Simulation summary

- UO2(ClO4)2 (P-1, no. 2): r2SCAN+rVV10 net magnetic moment μ 0.00 μ_B/atom
- Ta6Nb2PbSnB8 (Imm2, no. 44): r2SCAN net magnetic moment μ 0.00 μ_B/atom
- SrMg3Pt2Ga2 (P3m1, no. 156): r2SCAN net magnetic moment μ 0.00 μ_B/atom
- MgAl2SnP4 (I-4, no. 82): r2SCAN net magnetic moment μ 0.00 μ_B/atom
- bismuth sulfoiodide (BiSI) (P-3m1, no. 164): r2SCAN+rVV10 net magnetic moment μ 0.00 μ_B/atom
- Zn10Ti19O48 (P1, no. 1): HSE06 net magnetic moment μ 0.00 μ_B/atom
- ScGa2As2Te2 (P-3m1, no. 164): r2SCAN+rVV10 net magnetic moment μ 0.00 μ_B/atom
- Be27TeS26 (F-43m): r2SCAN net magnetic moment μ 0.00 μ_B/atom
- Na2AuTaO4 (C2/c, no. 15): HSE06 net magnetic moment μ 0.00 μ_B/atom
- Ca4Ni3Cr(P2O7)4 (P1, no. 1): r2SCAN+U (remark: the magnetic order is undecided) net magnetic moment μ 0.05 μ_B/atom
- Cs2CuAlCl5F (P-1, no. 2): HSE06 net magnetic moment μ 0.00 μ_B/atom
- Mg2TaRu (P4/nmm, no. 129): r2SCAN net magnetic moment μ 0.00 μ_B/atom